First-principles data

HSE06 gives B_Se defect in a free-standing 2H-WSe₂ monolayer a stable defect charge q (EF = midgap) of -1 e, a largest stable q (signed) of 0.00 e and a lowest thermodynamically stable charge state of -1 e.
dielectric-dependent range-separated hybrid r2SCAN predicts that Sn adsorbed on free-standing single-layer 2H-MoS₂ has a stable defect charge q (EF = midgap) of 1 e, a largest stable q (signed) of 2 e and a lowest thermodynamically stable charge state of 0.00 e.